{"compound": "In₄CaSrO₈", "space_group": "F-43m", "method": "HSE06+BSE", "refractive index at 589 nm including excitonic effects": 2.030}
{"compound": "SrNiH6", "space_group": "R-3m", "method": "rSCAN", "computed E_g (direct) [eV]": 3.009}
{"compound": "thenardite-type Ag₂SO₄", "method": "evGW@r²SCAN", "computed E_g (direct) [eV]": 4.220}
{"compound": "MoVNb", "space_group": "P3m1", "method": "DFT-PBEsol", "elastic constant C13 [GPa]": 185.6, "elastic constant C33 [GPa]": 255.6, "elastic constant C44 [GPa]": 81.17, "direction-averaged ω_p [eV]": 6.982, "free-carrier plasma energy in the ab plane [eV]": 6.989, "c-axis Drude plasma frequency [eV]": 6.970}
{"compound": "CsK2In2I5", "space_group": "C2/m", "method": "N12", "ΔE_f [eV/atom]": -1.0}
{"compound": "PtSi₂", "space_group": "Fm-3m", "method": "DFT-r2SCAN", "D(E) averaged from about 0.4 eV below to about 0.4 eV above E_F [states/eV per atom]": 0.265, "frequency of the highest optical mode at Γ in the computed cell [1/cm]": 415.3}
{"compound": "Ti3Cu2Pd", "space_group": "P4/mmm", "method": "r²SCAN-L", "remark": "doubtful: it includes the strain energy of another functional's geometry", "ΔE_f [eV/atom]": -0.2}
{"compound": "L12 MnPt3", "space_group": "Pm-3m", "method": "optB86b-vdW", "magnetic moment [μB/atom]": 1.0, "observed": "saturation moment per atom = 1.01 μB (Cu3Au type, 0 K, ordered state)"}
{"compound": "ZnCoRhV", "space_group": "I-4m2", "system": "P = 20 GPa", "method": "DFT-HSE06", "cell volume per atom [Å^3/atom]": 11}
{"compound": "InAlLa₂Sr₄O₂", "space_group": "I4/mmm", "system": "lattice fixed to that of Ca₄La₂AlInO₂", "method": "DFT-PBEsol", "wavenumber of the lowest-lying optical phonon at the Brillouin zone centre (negative if imaginary) [1/cm]": -38.87}
{"compound": "SbAlB2P4", "space_group": "Pm", "method": "PET-OMat-S (machine-learned potential)", "remark": "without LO-TO splitting", "highest-frequency Γ mode without LO–TO splitting [1/cm]": 639}
{"compound": "La₂Ge₂Se", "space_group": "R-3m", "method": "DFT-r2SCAN", "wavenumber of the lowest-lying optical phonon at the Brillouin zone centre (negative if imaginary) [1/cm]": 87.38}
{"compound": "SrNa₄As₂", "space_group": "R-3m", "method": "DFT-HSE06", "computed band gap E_g [eV]": 1.1}
{"compound": "MoTiZrN₃", "space_group": "Imm2", "method": "AM05", "D(E) averaged from about 0.2 eV below to about 0.2 eV above E_F [states/eV per atom]": 0.433}
{"compound": "Ta2Se", "space_group": "P4/nmm", "method": "HSE06+D3(BJ)", "wavenumber of the lowest-lying optical phonon at the Brillouin zone centre (negative if imaginary) [1/cm]": 67.08}
{"compound": "LaPO₄", "space_group": "I4₁/a", "method": "r²SCAN+D3(BJ)-ATM", "wavenumber of the lowest-lying optical phonon at the Brillouin zone centre (negative if imaginary) [1/cm]": 98.09, "one-third of the trace of the high-frequency dielectric tensor": 3.504, "static refractive index n(0) averaged over directions": 1.872, "optical birefringence (extraordinary minus ordinary)": -0.001, "observed": "LaPO4 (monazite, P21/c): refractive index = 1.785 (at 589 nm, least principal value)"}